DFT results

LaBeB3O7 (No. 7), temperature: 300
functional: Boltzmann equation in PET-MAD, on a structure that the potential relaxed and DFT didn't
directionally averaged lattice contribution to the thermal conductivity at room temperature (MLFF + BTE): 9.49 W/mK
lattice thermal conductivity (LTC) along the highest-LTC direction, MLFF-based BTE, 300 K: 11.02 W/mK
lattice thermal conductivity along the least conductive direction at room temperature (BTE, machine-learned potential): 7.48 W/mK
max/min LTC anisotropy at room temperature (MLIP-BTE): 1.47
mean lattice contribution to the thermal conductivity at room temperature with all elements monoisotopic (Boltzmann equation, machine-learnt potential): 9.57 W/mK
mean frequency-normalised phonon linewidth at room temperature from MLIP-based Boltzmann transport: 0.79 %

Hg3As2Se6 (I-43m)
functional: r2SCAN+rVV10
shear elastic modulus: 9 GPa
elastic modulus: 24 GPa

ordered ZnHf0.5Ti0.5N2 (No. 7)
functional: DFT (r2SCAN)
E_hull (compound itself excluded from the hull): 29 meV/atom

RaCr2VO6 (No. 63)
functional: r2SCAN+U
calculated band gap: 1.4 eV

Mg2Cd2Te3I2 (No. 119)
functional: rev-vdW-DF2
volume: 37 Å³/atom

BeThO3 (Pm-3m)
functional: MPB, on r2SCAN with the gap of HSE06
shortest anomalous-dispersion wavelength λ_min of a waveguide: 522 nm

zircon (ZrSiO4)
functional: hybrid DFT (HSE06)
E_f: -3.3 eV/atom
experimental value: formation enthalpy -2023.8 kJ/mol, or -3.4959 eV/atom (zircon, 298 K)

MgBeO2 (I-42d)
functional: r2SCAN+rVV10
shear elastic modulus: 74 GPa
elastic modulus: 194 GPa